Calculated properties

ordered Ba0.5Ca0.5SrZnBi2 (space group Cm) by HSE06 → mean distance from Ba to its 5 nearest neighbours 3.512 Å, mean distance from Ca to its 5 nearest neighbours 3.311 Å
Al2BaO4 (space group C2) by PBEsol → mean distance from Ba to its 5 nearest neighbours 2.854 Å